formula & space group & case & functional & calculated band gap [eV] \\
\hline
Ba3CuIn & C2/m & - & vdW-DF-cx & 0.00 \\
Ba2SrMnS5O & I4mm & - & HSE06 & 0.00 \\
(001)-oriented NbNi2 surface & I4/mmm & slab thickness = 15.6 Å & HSEsol & 0.00 \\
HgSrO2 & R-3m & - & PBE0 & 4.77 \\